Computed values

1. SiOCH, modeled as methylated amorphous SiO2 with 2.8 Si-CH3 and 1.4 OH per nm², (cyclopentadienyl)tris(dimethylamido)hafnium adsorbed, 1.45 nm² surface unit cell: transition-state theory on rev-vdW-DF2//r²SCAN+rVV10 (remark: not checked against measurements; one patch of a glass that a learned potential made; the slab may have a lower form) Arrhenius activation energy of molecular desorption (250 °C) 0.83 eV, log10 of the rate constant of molecular desorption in s⁻¹ (150 °C) 9.8, log10 of the rate constant of molecular desorption in s⁻¹ (250 °C) 11.7, log10 of the rate constant of molecular desorption in s⁻¹ (350 °C) 12.9
2. clean TiN(100), acetic acid adsorbed, 1.16 nm² surface unit cell: transition-state theory on optB88-vdW//r²SCAN+rVV10 (remark: not checked against measurements; its electronic state is in doubt) Arrhenius activation energy of molecular desorption (250 °C) 1.07 eV, log10 of the rate constant of molecular desorption in s⁻¹ (150 °C) 4.4, log10 of the rate constant of molecular desorption in s⁻¹ (250 °C) 6.8, log10 of the rate constant of molecular desorption in s⁻¹ (350 °C) 8.5, log10 of the rate constant of molecular desorption in s⁻¹ (450 °C) 9.6
3. amorphous HfO2 surface with an OH density of 6.7 nm⁻², tetrakis(tert-butoxo)hafnium adsorbed on a full inhibitor layer of ethanol (bound by EtOH + OH* → C2H5O* + H2O; 5.9 per nm²), 1.19 nm² surface unit cell: transition-state theory on ωB97M-V//r²SCAN+rVV10 (remark: not checked against measurements; crowded by its periodic images; one patch of a glass that a learned potential made; with estimated vibrations) Arrhenius activation energy of molecular desorption (250 °C) 1.03 eV, log10 of the rate constant of molecular desorption in s⁻¹ (150 °C) 8.6, log10 of the rate constant of molecular desorption in s⁻¹ (250 °C) 10.9, log10 of the rate constant of molecular desorption in s⁻¹ (350 °C) 12.5
4. amorphous TiO2 surface with an OH density of 4.1 nm⁻², MoO2Cl2 adsorbed on a full inhibitor layer of 3-hexyne (bound by hexyne + H* → C6H11*; 2.7 per nm²), 1.46 nm² surface unit cell: transition-state theory on optB88-vdW//r²SCAN+rVV10 (remark: not checked against measurements; one patch of a glass that a learned potential made; with estimated vibrations) Arrhenius activation energy of molecular desorption (400 °C) 0.67 eV, log10 of the rate constant of molecular desorption in s⁻¹ (250 °C) 10.8, log10 of the rate constant of molecular desorption in s⁻¹ (400 °C) 12.3, log10 of the rate constant of molecular desorption in s⁻¹ (550 °C) 13.2